Simulation summary

PdAgSn [P4/nmm]
functional: r²SCAN
V/N: 18.8 Å³ per atom